First-principles data

Calculations on the point defect Ni_Mo in beta-MoB2 (R-3m, rhombohedral) (1 out of 8) with r2SCAN yield an a-axis lattice constant of 3.002 Å, a length of lattice vector c of 20.86 Å, an average nearest-neighbor distance at the 10-coordinate dopant site of 2.366 Å and a lattice volume change on a per-atom basis of -0.786 %.

Calculations on the (11-20) surface of Co1 Ni2 Pd1 (P3m1, trigonal) (slab thickness = 7.7 Å) with HSE06 (remark: doubtful: the run may have ended in a false, metastable or unconverged electronic or spin state) yield a density of states within about 0.2 eV of the Fermi energy of 0.203 states/eV per atom, a spin polarization near the Fermi level of 13.66 % and a highest spin magnetic moment among all atomic sites of 2.326 μB.